DFT results

When Ni diffusion via vacancies in TiN (Fm-3m) (substitutional on the N site, paired with V_N) is calculated with HSE06 on r2SCAN geometries (remark: not checked against measurements; a hybrid on so coarse a k-mesh is unreliable in a metal; activation energies built on it missed their lab check), the migration barrier (in all three dimensions) is 2.63 eV.

We ran RPBE on the Au–vacancy pair moving on the Cu sublattice in Cu (path: the lowest for long-range travel) and found that its migration barrier is 0.70 eV.

We ran RPBE on the Y adatom on Al/Y-terminated C15 Al2Y(110) (bulk-terminated, minimum-surface-energy termination) (remark: the same calculation in r2SCAN missed its lab check on pure metals' adatoms; its lowest form is Y on Al's site plus Al adatom; a lower path may exist; uses lower magnetic states in which it wasn't relaxed; this ideal face wouldn't be stable in equilibrium) and found that its migration barrier (across [-110]) is 2.24 eV, its activation energy of diffusion, formation plus migration (across [-110], stoichiometric crystal at 300 °C) is 2.59 eV and its migration barrier counted from the lowest metastable state on its path (across [-110]) is 1.91 eV.

We ran PBEsol on O interstitial migration in C54 TiSi2 (Fddd) (path: the lowest for long-range travel along one line) (remark: not checked against measurements) and found that its migration barrier is 0.41 eV.